Within DFT-r2SCAN, a boron dopant on a silicon site in α-Si₃N₄ (substitutional on Wyckoff letter c (multiplicity 6), nitrogen coordination number 4, mean neighbour distance 1.73 Å) (remark: the spin is unsure; this charge state isn't settled) is found to have a B local moment for q = +1 (PAW sphere) of -0.03 μB.